Computed values

Ag1 Ba1 S1 Se2 Y1 (Cmcm) by MACE-MPA-0 (machine-learned potential) -> formation energy -1.59 eV atom⁻¹
C3 Fe3 Hf2 Ru6 Ti1 (C2/m) by PET-OMat-S (machine-learned potential) -> formation energy -0.30 eV atom⁻¹
Se1 Sn1 Te1 (C2/m) by DFT-HSE06 (remark: doubtful: it includes the strain energy of another functional's geometry) -> formation energy -0.18 eV atom⁻¹
As1 Hf3 P1 (Cmcm) by DFT-PBEsol -> formation energy -0.87 eV atom⁻¹
As1 P2 Sc4 Se1 (P4/mmm) by DFT (LDA) -> formation energy -1.63 eV atom⁻¹
AuCu3Sn2Bi2 (P3m1) by DFT-r2SCAN -> formation energy 0.04 eV atom⁻¹
Ag1 Au1 Cu2 (Pmmm) by PET-OMat-S (machine-learned potential) -> formation energy 0.01 eV atom⁻¹
Ba2 F12 Hf1 Zr1 (C222) by PET-MAD-S 1.6 (machine-learned potential) -> formation energy -4.20 eV atom⁻¹